formula  space group  system  functional  remark  mean electron mass [electron masses]  experiment
ordered Mg₀.₁₂₅Cd₀.₅Zn₀.₃₇₅Te  P3m1, No. 156  -  r2SCAN meta-GGA  -  0.11  -
AgZnNbO₄  I4̄, No. 82  (001) in-plane biaxial strain of +1.5%  DFT-LDA  -  0.63  -
orthorhombic BaTiO₃  -  -  HSE06 hybrid DFT  -  0.79  BaTiO3 (P4mm): electron mass = 6.5 m_e
C₁₂H₈AuN₅O₃  C2, No. 5  (001) in-plane biaxial strain of -1.5%  r2SCAN+D3(BJ)  -  2.23  -
CuNiSbS₃  P2₁2₁2₁, No. 19  -  r2SCAN meta-GGA  -  0.57  -
Cu2MnSnS4  Fmm2  -  HISS  -  0.27  -
ScHfTaO₆  P3̄1c, No. 163  -  TPSS  -  1.19  -
C3H12AlN  R3m  -  r2SCAN meta-GGA  -  1.63  -
C6H3F3  C2/c  -  rVV10  -  3.09  -
GeTiO3  P4mm  at 4 GPa  HSE06 hybrid DFT  -  0.38  -
ordered Mg₀.₂₅Cd₀.₇₅S₀.₂₅Se₀.₇₅  P3m1, No. 156  -4.5% biaxial strain in (0001), no Poisson relaxation  r2SCAN meta-GGA  -  0.16  -
CsAuS₂O₈  P1̄, No. 2  -  DFT (PBEsol)  doubtful  4.43  -
GaBN₂  Aem2, No. 39  -  rSCAN  -  0.52  -
Sr3GeO  Pnma  -  r2SCAN meta-GGA  -  0.19  -
GeBi₆Te₁₀  R3̄m, No. 166  -  r2SCAN+D3(BJ)  -  0.14  -
ScKSnS₄  Imma, No. 74  -  AM05  doubtful: the gap is so narrow that the bands may be inverted  0.21  -